Compound; Space group; System; measured; Method; Remark; Result
G-phase Zr6Co16Ge7; -; one cobalt and one germanium atom with their lattice sites swapped, charge: 0; -; r2SCAN; -; energy required to interchange two atoms on nearby lattice sites 1.73 eV
As1 Ca6 P1 Sb2; P2_1/c; O_Sb; -; HSE06; -; "(0/+1) charge transition level above the VBM 1.27 eV; (0/+1) charge transition level below the CBM 0.43 eV; (-1/0) charge transition level above the VBM 1.68 eV; (-1/0) charge transition level below the CBM 0.01 eV"
half-Heusler ZrNiSn; F-43m; Sn vacancy, in the growth that favours it most; -; r2SCAN with HSE06 band edges; further charges may be stable; "charge-state +2 formation energy (E_F at the VB maximum) 3.08 eV; charge-state +1 formation energy (E_F at the VB maximum) 3.23 eV; charge-state 0 formation energy (E_F at the VB maximum) 3.51 eV"
(010)-oriented beta-gallium sesquiselenide surface; Cc; top layer Se, then GaSe, from the bulk band edges; -; r2SCAN; -; ionization potential (IP) 5.6 eV
(100)-oriented Ag1 As2 F12 surface; P-1; top layer F, then 2 F; -; r2SCAN+rVV10; -; surface energy σ 0.2 J m⁻²
SrMnO(BO3); Pnma; (001) surface, ending in B over 2 O, from the bulk band edges; -; HSE06; -; ionization potential (IP) 6.1 eV
Hf3 O8 Zr1; P-1; v_Hf, on the 2i (0.22, 0.21, 0.48) site; -; r2SCAN with HSE06 band edges; further charges may be stable; emission linewidth at room temperature for electron capture by the -3 charge state 0.76 eV
Ga3Al2P3S3; Pmm2; -; -; r2SCAN with HSE06 band edges; -; "p-type pinning energy E_pin(p) − E_VBM 0.46 eV; n-type Fermi-level limit below the conduction band edge 0.06 eV"
monoclinic hafnium(IV) oxide; -; Zr_Hf–Si_Hf complex; -; r2SCAN; -; "pair binding energy ((Si_Hf-Zr_Hf) (q = +1) from Si_Hf (q = +1) + Zr_Hf (q = 0), energy released on pairing) 0.03 eV; pair binding energy ((Si_Hf-Zr_Hf) (q = 0) from Si_Hf (q = 0) + Zr_Hf (q = 0), energy released on pairing) 0.03 eV; pair binding energy ((Si_Hf-Zr_Hf) (q = -1) from Si_Hf (q = -1) + Zr_Hf (q = 0), energy released on pairing) 0.01 eV"
(111)-oriented fcc indium metal surface; -; top layer In, then In; In (phase not stated): mean surface energy = 0.674 J/m² (high temperature, printed temperature unit doubtful); r2SCAN; -; surface energy σ 0.3 J m⁻²
thortveitite (Sc2Si2O7); C2/m; Al on Si's site; -; r2SCAN with HSE06 band edges; -; emission linewidth at room temperature for electron capture by the 0 charge state 0.70 eV
skutterudite Co2Ge3Te3; R-3; Sb_Te, Wyckoff site 18f, x = 0.05, y = 0.6, z = 0.6, optimal growth conditions for forming this defect; -; r2SCAN with HSE06 band edges; further charges may be stable; "charge-state +1 formation energy (E_F at the VB maximum) 0.62 eV; charge-state -1 formation energy (E_F at the VB maximum) 0.64 eV"
Sc3WO7; C2221; (001) surface, ending in 2 O over ScW, from the bulk band edges; -; HSE06; -; CBM depth below vacuum 3.5 eV
cobalt(II) tantalate; P4_2/mnm; -; -; r2SCAN+U; -; "first-neighbor distance r(Ta–O) 1.97 angstrom; first-neighbor distance r(Co–O) 2.09 angstrom"
monoclinic aluminum orthoniobate; C2/m; -; -; r2SCAN; -; "E above hull 0.0 meV per atom; atomization energy per atom 6.66 eV atom⁻¹; ρ 4.33 g cm⁻³"
Pt1 Ru1 Sn2 Ta2; I-42d; C_Sn, defect formation energy minimized over growth conditions; -; r2SCAN with HSE06 band edges; further charges may be stable; "charge-state +4 formation energy (E_F at the VB maximum) 5.03 eV; charge-state +3 formation energy (E_F at the VB maximum) 5.36 eV; charge-state +2 formation energy (E_F at the VB maximum) 5.36 eV; charge-state +1 formation energy (E_F at the VB maximum) 5.74 eV; charge-state 0 formation energy (E_F at the VB maximum) 5.97 eV; charge-state -1 formation energy (E_F at the VB maximum) 7.10 eV"